First-principles data

Task: estimate the r2SCAN result for Si: silicon with 3 P added and 4 Si removed, in charge state +1, structure 58d62a.
Answer: energy from the start -0.54 eV

Task: estimate the PBEsol result for HfO2: monoclinic HfO2 with 1 Ag, 1 C, 1 O and 1 H added, in charge state +2, structure 830534.
Answer: energy from the start -6.72 eV